Q: What does vdW-DF3-opt2 give for HfMoGe (Pnma, #62)?
A: The mean density of states in a window of roughly ±0.4 eV centred on E_F is 0.462 states/eV per atom.